1. V6NiGe (Pm-3, #200): r2SCAN bulk modulus 200 GPa
2. Ti3Nb2Mo (P21/m): r2SCAN bulk modulus 152 GPa
3. DyPt2In (P6_3/mmc, #194): r2SCAN+rVV10 bulk modulus 144 GPa
4. Au2SnSe3 (Cc, #9): r2SCAN+rVV10 bulk modulus 30 GPa
5. Ba24MnMo7O48 (P1, #1): r2SCAN bulk modulus 94 GPa
6. La2Ir2Cu (Immm): r2SCAN bulk modulus 112 GPa
7. ZrPtAl (P-62m, #189): r2SCAN bulk modulus 166 GPa
8. LiNb7O12 (P2_1/c, #14): r2SCAN bulk modulus 154 GPa
9. Li2B (Cmcm, #63): r2SCAN bulk modulus 42 GPa
10. Sr3CaHf4O12 (Pm, #6): r2SCAN bulk modulus 167 GPa
11. HgS2O7 (P2_1/c, #14): r2SCAN bulk modulus 22 GPa
12. Sr2Au6Si3 (P-62m, #189): r2SCAN bulk modulus 83 GPa
13. Ba8Cr7AsF40 (P1, #1): r2SCAN+U bulk modulus 46 GPa
14. YCuGa2 (Cmmm, #65): r2SCAN bulk modulus 95 GPa
15. LaAlGe2O7 (P21/c): r2SCAN+rVV10 bulk modulus 148 GPa
16. Bi2W3O10(TeO3)2 (C2/c, #15): r2SCAN+rVV10 bulk modulus 70 GPa
17. ZrTaNi6 (P-6m2, #187): r2SCAN bulk modulus 217 GPa
18. Cu5Sn2Te7 (C2): r2SCAN bulk modulus 54 GPa
19. Ba2HfTiO6 (P4mm, #99): r2SCAN bulk modulus 154 GPa
20. C14 YRu2: PBEsol bulk modulus 186 GPa
21. Cs4BaCl6 (R-3c): r2SCAN bulk modulus 13 GPa
22. Cs2RuO4 (Pnma): r2SCAN+rVV10 bulk modulus 27 GPa
23. Zn7Ta8MoO28 (P1): r2SCAN bulk modulus 127 GPa
24. NdPt3 (Pm-3m): LDA bulk modulus 196 GPa
25. ZrAl3-type MgPd3: r2SCAN bulk modulus 144 GPa
26. MnFe5Co6 (Immm, #71): r2SCAN bulk modulus 200 GPa
27. BiSc4Te3 (P-6m2, #187): r2SCAN+rVV10 bulk modulus 68 GPa
28. Ba8Pt5 (Amm2, #38): r2SCAN+rVV10 bulk modulus 34 GPa
29. Cu4ZnGe2S7 (Cc): r2SCAN bulk modulus 81 GPa
30. Pd5Zn2As (Pbam, #55): r2SCAN bulk modulus 153 GPa
31. Zr2CuGa3 (Cm, #8): r2SCAN bulk modulus 128 GPa
32. GdCo2Ni2B (Cmmm, #65): r2SCAN bulk modulus 149 GPa